| Crystal | Space group | System | Functional | Remark | Result |
|---|---|---|---|---|---|
| Ge(100)-(2×1), with one H on each dimer atom | - | etch step Br2(g) → Br (on a further H) + Br (on the site's own Ge and its neighbour Ge), with the surface's Ge-Ge (the named bond) and Ge-H parted, which frees HBr (the first reaction of Br2 near the Ge-Ge dimer bond of (*Ge)2(*GeH)GeBr), 1.28 nm² cell | transition-state theory on HSE06-D3(BJ)//r2SCAN+rVV10 | r2SCAN+rVV10 missed its lab check on barriers; another bond may react more easily | log10 of the forward rate per vacant site (s⁻¹) from the gas at a reactant partial pressure of 1 Torr and 25 °C 1.9; log10 of the forward rate per vacant site (s⁻¹) from the gas at a reactant partial pressure of 1 Torr and 250 °C 2.1; log10 of the forward rate per vacant site (s⁻¹) from the gas at a reactant partial pressure of 1 Torr and 600 °C 2.3; log base 10 of the per-second reaction rate constant of the adsorbed species at 25 °C 5.1; log base 10 of the per-second reaction rate constant of the adsorbed species at 250 °C 8.3; log base 10 of the per-second reaction rate constant of the adsorbed species at 600 °C 9.9 |
| bare Ni(111) | - | ordered monolayer of the thiol C11H24OS (R-SH → RS* + ½ H2, R = 11-hydroxyundecyl), 4.81 molecules per nm², 1 per cell | rev-vdW-DF2 | - | number of gauche defects in the tails 0 per cell; average number of bonds to the surface 3 per molecule; average S(molecule)–Ni(surface) bond distance 2.23 Å |
| IrH(PF₃)₄* → Ir(PF₃)₄* + H* on Ir(111) precovered with 5.6 CO/nm² | - | 1.61 nm² of surface per periodic cell | optB88-vdW//rev-vdW-DF2 | the same calculation in rev-vdW-DF2 missed its lab check on clean surfaces' barriers; the barrier may be too high, as the path starts above the reactants' lowest state | saddle-point energy with respect to the gaseous reactant 0.35 eV |
| antipolar orthorhombic (Pbca) ZrO2 with Ba on 6.25% of the cation sites and compensating vacancies on 3.12% of the O sites | - | clamped to the polar phase's (111) plane at -2% biaxial strain, in its own lowest orientation, one quasi-random Zr30Ba2O62 cell | DFT (r2SCAN) | not checked against measurements | ΔE vs. polar Pca21 film -30.9 meV per formula unit |
| surface reaction HCOOH* → HCOO* + H* over Ru(0001) in the presence of 2.5 adsorbed acac groups per nm² | - | 1.59 nm² cell, acac: acetylacetonate | harmonic transition-state theory on r2SCAN+rVV10//rev-vdW-DF2 | the same calculation in rev-vdW-DF2 missed its lab check on clean surfaces' barriers | log10 of the forward rate constant in s⁻¹ at 200 °C 10.6; log10 of the forward rate constant in s⁻¹ at 300 °C 11.2; log10 of the forward rate constant in s⁻¹ at 400 °C 11.7; log10(k_rev/s⁻¹) at 300 °C, per site at unit coverages -2.1 |
| bare (001) surface of monoclinic HfO₂ | - | C atom (bonded to H and 2 C) of intact adsorbed hexafluoroacetylacetone (enol), adsorbed at an areal density of 0.95/nm² | r2SCAN+rVV10 | the surface is metastable, as it has a lower form; at best metastable, as a reacted form is lower; a bond of the surface opens | bond distance R(C–H) 1.08 Å; C-C bond length (min) 1.33 Å; longest C–C bond length 1.50 Å; height above the topmost non-hydrogen atom of the adsorbate-free surface 2.2 Å |
| reaction Ru(chd)(CO)3* → Ru(cyclo[CH2CHCHCHCHCH])(CO)3* + H* on Al-terminated RuAl(100) precovered with 1.2 chd per nm² | - | 1.61 nm² cell, chd: 1,3-cyclohexadiene | harmonic transition-state theory on rev-vdW-DF2 | this method missed its lab check on clean surfaces' barriers; any barrier to entering the layer is left out; may be too fast, as any rise to the separated fragments isn't counted | common logarithm of the reaction probability per surface collision from the gas phase at 300 °C, layer blocking not included -3.5 |
| beta-Ga₂O₃ | - | Os replacing Ga, charge +1, spin 1, on the Ga site with 6 O at a mean 2.00 Å, about Cs symmetry, nucleus: O with 2 Ga at 1.88 Å and 1 Os at 1.96 Å, 1.96 Å from the atom with the most spin | hybrid DFT (HSE06) | - | integrated p spin density inside the atomic PAW sphere 0.080 electrons |
| hexagonal La₂O₃ | - | Si replacing La, spin state with total moment 1 μB for defect charge 0 and 0 μB for defect charge -1, metastable form of the defect at charge 0 | DFT (r2SCAN) | one charge is never the lowest (negative U); the host also self-traps holes; such barriers missed their lab check, and real ones can be far lower | height of the crossing point above the initial-state minimum in the configuration coordinate diagram, hole capture at q = -1 0.64 eV; Marcus activation energy for hole capture by the defect in charge state -1 0.60 eV |
| one Re atom on free-standing monolayer h-BN with a four-atom hole (one N and its three neighbours) whose 6 rim atoms each carry one H | - | where it lands, in a periodic sheet of 74 atoms | HSE06+rVV10 on r2SCAN+rVV10 geometries | - | highest occupied molecular orbital (HOMO) energy with respect to the vacuum on the atom's side of the sheet -5.00 eV; LUMO level, with the atom-side vacuum level as zero -2.46 eV |
| amorphous phase of In-Ga-Zn-O with 1:3:6 cation stoichiometry | - | Zn atom (bonded to 4 O at 1.92 to 2.05 Å) (the higher in coupling of 2 such), quenched structure 7, no defects | HSE06 on r2SCAN geometries | such values missed their lab check; a learned potential made the glass | C_Q (e²qQ/h) of ⁶⁷Zn 27.7 MHz |
| amorphous In-Ga-O with In:Ga = 2:1 | - | O atom (bonded to 2 In and 1 Ga; to 3 In and 1 Ga without the defect; 2.71 Å from the defect) at an O vacancy holding one H (charge +1; as H on metal; the missing O was bonded to 2 In and 1 Ga; nearest metals In at 1.9 Å, Ga at 2.0 Å, In at 2.5 Å, In at 3.4 Å and In at 3.4 Å) | LAK on r2SCAN geometries | such values missed their lab check; a learned potential made the glass | oxygen-17 quadrupolar coupling C_Q 4.91 MHz |
| amorphous phase of In-Ga-Zn-O with 5:1:6 cation stoichiometry | - | O atom (bonded to 4 Zn; 2.87 Å from the defect) at interstitial H (charge -1; as a hydroxyl; nearest metals Ga at 2.4 Å, In at 2.5 Å, Ga at 2.5 Å, Zn at 2.6 Å and Zn at 2.6 Å) | DFT (r2SCAN) | not checked against measurements; a learned potential made the glass; it may ionize in a larger cell; metals trap two of the electrons, and in HSE06 such forms are almost never as stable as charge +1; includes a lasting rearrangement of the glass; without the cell's charged background, about 0.2 eV higher per unit of positive charge; with the core hole its sign may differ | initial-state O 1s core-level shift (CLS) from the mean O binding energy in the defect-free film -0.37 eV; initial-state O 1s core-level shift (CLS) from the same atom's binding energy in the pristine structure 0.01 eV |
| pristine Mo(110) | - | ordered monolayer of the phosphonic acid C7H9O3P (R-PO(OH)2 → RPO3H* + ½ H2, R = benzyl), molecules packed at 4.77 per nm², 2 to a cell | BEEF-vdW on rev-vdW-DF2 geometries | not checked against measurements | energy change per molecule on reaction of the gas with the uncoated surface (negative if energy is released) -2.21 eV; substrate work function before coating 4.79 eV |
| formation of [La(C₅H₇O₂)(OH)(H₂O)₄]⁺(aq) from [La(C₅H₇O₂)(H₂O)₇]²⁺(aq) with release of H⁺ and 2 H₂O into solution | - | ligand, in any protonation state: acetylacetonate | ωB97M-V/C-PCM//B3LYP-D4 with no outer waters and a literature proton hydration energy | the same calculation in ωB97M-V/SMD missed its lab check | ionisation constant pKa at 25 °C 11.7 |
| amorphous In-Zn-O with In:Zn = 1:3 | - | O atom (bonded to 2 In and 1 Zn at 1.97 to 2.13 Å), quenched structure 6, no defects | DFT (r2SCAN) | such values missed their lab check; a learned potential made the glass | oxygen-17 quadrupolar coupling C_Q 2.87 MHz; EFG asymmetry parameter η 0.64 |
| amorphous In-Zn-O with In:Zn = 2:1 | - | O atom (bonded to 4 In; 3.96 Å from the defect) at an O vacancy (charge 0; the missing O was bonded to 3 In; nearest metals In at 1.6 Å, In at 2.0 Å, In at 2.4 Å, Zn at 3.1 Å and In at 3.5 Å) | DFT (r2SCAN) | not checked against measurements; a learned potential made the glass; with the core hole its sign may differ | initial-state O 1s core-level shift (CLS) from the mean O binding energy in the defect-free film -0.26 eV; initial-state O 1s core-level shift (CLS) from the same atom's binding energy in the pristine structure -0.05 eV |
| theta-Al₂O₃ | - | Ni at an interstitial site, ground-state configuration along the migration path | DFT (r2SCAN) | not checked against measurements | lowest eigenvalue of the elastic dipole tensor in charge state 0 (positive for lattice expansion) 9.5 eV; intermediate principal elastic dipole component, charge 0 (sign convention: positive = expansive) 17.0 eV; largest eigenvalue of the defect force-dipole tensor at charge 0 (positive when the defect expands the lattice) 19.4 eV |
| C | Fd-3m | Al on C's site next to O on C's site, charge 0, spin 1/2, about Cs symmetry, nucleus: Al with 1 O at 1.71 Å and 3 C at 1.77 to 1.80 Å, part of the defect, 2.66 Å from the atom with the most spin | r2SCAN on HSE06 geometries | - | ²⁷Al CQ 22.9 MHz; local spin population from Voronoi analysis 0.006 electrons |
| combined attack of HF and H₃O⁺ on a SiF₃-OSiF₃ cluster representing SiO₂ with Si–O bond rupture in aqueous medium | - | explicit solvation by 3 extra waters, 1 molar etchant in preassociated form, associative channel | ωB97M-V/SMD//B3LYP-D4 | this method missed its lab check | gas-phase electronic contribution to ΔG‡ at 25 °C 141.5 kJ mol⁻¹; solvation contribution to the Gibbs free energy of activation (implicit solvent, 25 °C) -193.6 kJ mol⁻¹; ZPE correction to the activation free energy at 25 °C 17.0 kJ mol⁻¹; thermal enthalpy correction to ΔG‡ (excluding ZPE) at 25 °C -4.1 kJ mol⁻¹; entropy term (-TΔS) of the free energy barrier at 25 °C 69.1 kJ mol⁻¹ |
| amorphous phase of In-Ga-Zn-O with 1:3:2 cation stoichiometry | - | O atom (neighbours Ga at 1.91 Å (which has 4 O), Zn at 1.96 Å (4 O), Zn at 2.11 Å (4 O), In at 2.20 Å (5 O); 2.18 Å from the defect) at an O vacancy (charge +2; the missing O was bonded to 3 Ga and 1 Zn; nearest metals Ga at 2.1 Å, Ga at 2.3 Å, Ga at 2.3 Å, Zn at 2.4 Å and Ga at 3.0 Å), spectrum broadened by 1 eV, photon energies calibrated using the experimental ZnO peak | r2SCAN with a full core hole | not checked against measurements; a learned potential made the glass | absolute height of the 1st of 3 peaks in the oxygen K-edge absorption spectrum 1.08 Mb; O K-edge XANES peak height (absolute cross section, 2nd of 3 peaks) 0.79 Mb; maximum cross-section of the 3rd of 3 peaks in the O K-edge absorption spectrum 0.56 Mb |
| a-InGaZnO₄ obtained at a quenching rate of 270 K ps⁻¹ | - | O atom (bonded to 2 In and 1 Ga; 3.76 Å from the defect) at an O vacancy with one H 2.7 Å away (charge -1; as H on metal; the missing O was bonded to 1 In, 1 Ga and 1 Zn; the metals nearest to the vacant site are In at 1.3 Å, Ga at 1.6 Å, Zn at 2.7 Å, In at 3.1 Å and Ga at 3.4 Å) | HSE06 on r2SCAN geometries | such values missed their lab check; a learned potential made the glass; metals trap two of the electrons, and in HSE06 such forms are almost never as stable as charge +1 | oxygen-17 quadrupolar coupling C_Q 5.02 MHz |
| α-cristobalite SiO2(101) with 4.9 Si-H per nm² | - | etch step (*O)3SiH + H2O(g) → (*O)2SiH(OH) + *OH (H2O breaking the Si-O back bond), 1.63 nm² cell | HSE06-D3(BJ)//r2SCAN+rVV10 with a CCSD(T) cluster correction | not checked against measurements | adsorption energy ΔE_ads of the unreacted species (more negative = more strongly bound) -0.22 eV; energy of reaction (infinitely separated reactants to product) 0.57 eV |
| amorphous phase of In-Ga-Zn-O with 3:2:1 cation stoichiometry | - | O atom (bonded to 1 In, 1 Ga and 1 Zn; 3.52 Å from the defect) at an O vacancy holding one H (charge +1; as H on metal; the missing O was bonded to 3 In; nearest metals In at 2.0 Å, In at 2.5 Å, In at 3.2 Å, In at 3.3 Å and Ga at 3.5 Å) | DFT (r2SCAN) | such values missed their lab check; a learned potential made the glass | oxygen-17 quadrupolar coupling C_Q 4.91 MHz; EFG asymmetry parameter η 0.27 |
| NbSi₂(101̄2) surface reaction SiH₂Cl₂* → SiHCl₂* + H* (Si-terminated slab, 13.7 at./nm² of preadsorbed Si) | - | 1.53 nm² of surface per periodic cell | rev-vdW-DF2 | this method missed its lab check on clean surfaces' barriers; the layer has a lower arrangement that the search missed; the surface itself rearranges | activation energy from the adsorbed reactant 0.59 eV; saddle-point energy with respect to the gaseous reactant 0.14 eV |
| amorphous Ga-Zn-O with Ga:Zn = 1:2 | - | Zn atom (bonded to 4 O; 3.32 Å from the defect) at an O vacancy (charge +2; the missing O was bonded to 1 Ga and 3 Zn; nearest metals Ga at 2.1 Å, Zn at 2.4 Å, Zn at 2.4 Å, Zn at 2.6 Å and Zn at 3.3 Å) | LAK on r2SCAN geometries | such values missed their lab check; a learned potential made the glass; includes a lasting rearrangement of the glass | C_Q (e²qQ/h) of ⁶⁷Zn -22.4 MHz |
| gaseous Co(acac)(C4H6) | - | name: (acetylacetonato)(butadiene)cobalt | ωB97X-D3(BJ) | - | bond angle ∠(O–Co–O) 97 deg |
| TaF5 adsorbed on Al-terminated Al3Ta(110) precovered with 17.2 Al per nm² | - | 1.4 nm² cell | RPBE//rev-vdW-DF2 | the same calculation in rev-vdW-DF2 missed its lab check on clean surfaces | adsorption energy E_ads (negative = bound) 0.11 eV; change in E_ads with respect to the pristine surface (positive = less strongly bound) 0.99 eV |
| adlayer of atomic Ni on Ni/Si-terminated NiSi(010) (axes b < a < c) | - | 1.16 nm² of surface per periodic cell | rev-vdW-DF2 | the surface itself rearranges | WF at 3.5 per nm² 5.06 eV; average Bader charge per adsorbate at a coverage of 3.5 nm⁻² -0.30 e; WF at 6.9 per nm² 4.93 eV; average Bader charge per adsorbate at a coverage of 6.9 nm⁻² -0.25 e |
| C on N's site with added H near the interface of Al2O3 on GaN(0001) | - | 4.1 Å into the GaN from interface 1, the Ga face, (0001), of GaN against Al2O3 | DFT (r2SCAN) | one site in one model; not checked against measurements | ΔE_rxn for passivation at EF = (EC + EV)/2 of GaN (molecular H₂ reservoir, negative = exothermic) -0.06 eV |
| tetragonal SnO | - | pair made of F replacing O and N replacing O, charge 0, atom: Sn with 1 N at 2.16 Å, 2 O at 2.17 to 2.29 Å and 1 F at 2.44 Å, 2.2 Å from the defect | PBEsol ΔSCF on r2SCAN geometries | such values missed their lab check, which had only other elements | Sn 3d core-level shift relative to the perfect crystal -0.16 eV |
| wurtzite AlN | P63mc | Si on Al's site next to a vacancy of Al, net spin 1 μB at charge -1 and 0 μB at charge -2, in a metastable form at charge -1 | DD-r2SCAN | - | (-1/-2) level relative to the valence band maximum 2.98 eV; (-1/-2) level's depth below the conduction band minimum 3.67 eV |